Computed values

When Si substituting for S in GeS2 in I-42d (1 in 20) is calculated with HSE, the unit cell dimension a is 5.653 Å, the lattice constant c is 9.162 Å, the mean distance between the dopant and its 2 nearest neighbours is 2.480 Å and the ΔV_atom/V_atom is -1.290 %.

We ran r²SCAN on orthorhombic BaSi(010) in Pnma, No. 62 (10.2 Å film) (remark: doubtful: it includes the strain energy of another functional's geometry) and found that its surface energy σ is 0.5 J m⁻².

We ran HSE on ScAgTiS4 in Imma and found that its calculated bandgap energy is 0.6 eV.

We ran HSE on CdHg6SeS6 in Imm2 and found that its m_h* (harmonic average over directions) is 0.133 mₑ.

We ran r2SCAN+rVV10 on a neutral vacancy on the cobalt sublattice (site 2 of 8) in orthorhombic TaNbW₂Co₁₂ in Pmm2, No. 25 (32-atom cell) and found that its density of states within about 0.4 eV of the Fermi energy is 0.621 states/eV per atom, its spin polarisation in the vicinity of the Fermi level is -19.75 %, its net spin magnetization integrated over the cell is 10.54 Bohr magnetons and its maximum local spin moment is 1.067 Bohr magnetons.

When orthorhombic NbCu₂ in Immm, No. 71 is calculated with BEEF-vdW, the cell volume per atom is 14 Å³ per atom.

When a niobium-on-aluminum substitution in wurtzite AlN in P6₃mc, No. 186 (1 in 24) is calculated with r2SCAN50 (remark: doubtful: differences from other cells or methods may come from unequal k-meshes, smearings or other settings), the maximum local spin moment is 1.065 Bohr magnetons.

When a neutral Pt vacancy (site 1 of 5) in Pt5Ag7 in Pm (36-atom cell) is calculated with r²SCAN, the average outward displacement of the defect's nearest neighbors is -0.040 Å and the max. displacement of host atoms is 0.099 Å.